At the r2SCAN level, Re4ThP2 (No. 65) shows a ρλ along the worst axis of 65.6 ×10⁻¹⁶ Ω m².

At the r2SCAN level, In3Nb12Ta (No. 47) shows a ρλ along the worst axis of 18.1 ×10⁻¹⁶ Ω m².

At the r2SCAN level, ZrHfSbAs (No. 186) shows a ρλ along the worst axis of 48.6 ×10⁻¹⁶ Ω m².

According to r²SCAN+rVV10, IrLaBa (No. 166) has a ρλ along the worst axis of 44.1 ×10⁻¹⁶ Ω m².

According to r2SCAN, Al3Pd7 (No. 12) has a ρλ along the worst axis of 24.4 ×10⁻¹⁶ Ω m².

At the r2SCAN level, Y3Mg2Au3Zn (Amm2) shows a ρλ along the worst axis of 27.5 ×10⁻¹⁶ Ω m².

According to r2SCAN, ScSrSi4 (No. 55) has a ρλ along the worst axis of 35.6 ×10⁻¹⁶ Ω m².

At the r2SCAN level, MgAg8Au2 (C2/m) shows a ρλ along the worst axis of 11.4 ×10⁻¹⁶ Ω m².

According to r2SCAN, Pd3Mg3Sc (No. 160) has a ρλ along the worst axis of 20.0 ×10⁻¹⁶ Ω m².

According to r2SCAN, BaAu2Sn2 (P4/nmm) has a ρλ along the worst axis of 32.3 ×10⁻¹⁶ Ω m².

According to r2SCAN, Al7CuLa2 (No. 115) has a ρλ along the worst axis of 42.5 ×10⁻¹⁶ Ω m².

According to r2SCAN, LuIrGe (Pnma) has a ρλ along the worst axis of 46.1 ×10⁻¹⁶ Ω m².